Calculated properties

r²SCAN+rVV10 predicts that polar orthorhombic (Pca21) HfO2 with Pb on 9.38% of the cation sites and compensating vacancies on 4.69% of the O sites (stress-free, one quasi-random Hf29Pb3O61 cell) has a mean Z* of Pb of 3.37 e, a mean Z* of Hf of 5.20 e and a mean Z* of O of -2.64 e.

r²SCAN+rVV10 predicts that Pb-doped, O-deficient tetragonal ZrO2 (P42/nmc) with Pb on 3.12% of cation sites and compensating vacancies on 1.56% of O sites (fully relaxed Zr31PbO63 supercell, one special quasi-random structure) has a mean Z* of Pb of 3.27 e, a mean Z* of Zr of 5.45 e and a mean Z* of O of -2.73 e.